First-principles data

Ag5Cu (P-3m1), (10-10) surface, 12.3 Å film | LDA | work function φ: 4.8 eV
TaNb$_{2}$CrN$_{2}$ (100) surface (#129), 4.6-Å-thick slab | GGA-PBEsol | work function φ: 4.0 eV
WMoIrAg (010) surface (#25), 6.7-Å-thick slab | GGA-PBEsol | work function φ: 5.0 eV
V5Pd (C2/m), (110) surface, 11.4 Å film | HISS | work function φ: 3.6 eV
Ca$_{4}$SnP (101) surface (#123), 12.3-Å-thick slab | LDA | work function φ: 2.0 eV
Cu2STe (I-42d), (110) surface, 7.7 Å film | r²SCAN | work function φ: 5.4 eV
D03 Ta3W (Fm-3m), (110) surface, 4.6 Å film | HSE | work function φ: 4.6 eV
Fe4CoGa (P4/mmm), (101) surface, 10.8 Å film | HSE12s | work function φ: 3.8 eV
Fe$_{2}$Ga$_{2}$S$_{5}$ (#194), nanosheet, 1 ML | r2SCAN+rVV10 (remark: not the ground state) | work function φ: 4.2 eV
Ca$_{4}$Au$_{2}$Ge (10$\bar{1}$1) surface (#166), 12.9-Å-thick slab | r2SCAN+rVV10 | work function φ: 2.8 eV
Ba$_{7}$GaBi$_{2}$O$_{2}$ (001) surface (#139), 14.4-Å-thick slab | optPBE-vdW | work function φ: 2.7 eV
Zr2V3Ru (P63/mmc), (10-10) surface, 9.0 Å film | r²SCAN | work function φ: 3.5 eV
B2 GdAl (Pm-3m), (110) surface, 5.1 Å film | HSE | work function φ: 3.0 eV
MoTe$_{2}$ (molybdenum ditelluride), Al$_{Mo}$ center in a sheet, 11.1% Al-doped | GGA-PBEsol | work function φ: 4.7 eV
PtPd$_{4}$ (110) surface (#87), 8.7-Å-thick slab | GGA-PBEsol | work function φ: 4.9 eV
TaIr5 (Cmmm), (010) surface, 11.6 Å film | LDA | work function φ: 4.7 eV
NiSiP$_{2}$ (11$\bar{2}$0) surface (#156), 5.2-Å-thick slab | TASK | work function φ: 4.8 eV
Zr$_{2}$Rh$_{2}$In (100) surface (#127), 3.7-Å-thick slab | r²SCAN | work function φ: 3.6 eV
La$_{3}$Cu$_{2}$Zn (110) surface (#123), 10.3-Å-thick slab | HSE | work function φ: 2.8 eV
ScGeTe$_{4}$ (#36), nanosheet, N = 2 layers | rev-vdW-DF2 | work function φ: 5.1 eV
Nb$_{2}$CoAl$_{3}$, (10$\bar{1}$0) surface slab, ≈13-Å-thick layer with the outermost Al substituted by Ti, indices in the ordered crystal's lattice basis | HSE | work function φ: 3.7 eV
Ta$_{10}$Nb$_{3}$ (010) surface (#2), 16.2-Å-thick slab | SG4 | work function φ: 3.8 eV
Hf$_{2}$TiGa$_{2}$ (100) surface (#127), 10.4-Å-thick slab | GGA-PBEsol | work function φ: 4.0 eV
Sc$_{2}$SnO$_{2}$ (100) surface (#139), 3.6-Å-thick slab | LDA | work function φ: 4.8 eV
CuBiO$_{3}$ (100) surface (#62), 6.6-Å-thick slab | vdW-DF-cx | work function φ: 5.6 eV
PtNi$_{8}$ (100) surface (#139), 11.2-Å-thick slab | GGA-PBEsol | work function φ: 4.7 eV
Ti$_{4}$Ir$_{3}$ (0001) surface (#176), 11.0-Å-thick slab | r²SCAN | work function φ: 4.3 eV
CaAu$_{4}$Cd$_{2}$ (100) surface (#139), 7.1-Å-thick slab | v2-sregTM | work function φ: 4.3 eV
HfZrTaS$_{6}$ (#149), nanosheet, 1 ML | HSE12s | work function φ: 5.3 eV
Ag7Cu (P4/mmm), (110) surface, 6.1 Å film | r²SCAN | work function φ: 4.2 eV
LaNi4In6 (I-42m), (001) surface, 14.2 Å film | BEEF-vdW | work function φ: 4.4 eV
SrZn$_{2}$In (11$\bar{2}$0) surface (#160), 6.6-Å-thick slab | r²SCAN | work function φ: 3.4 eV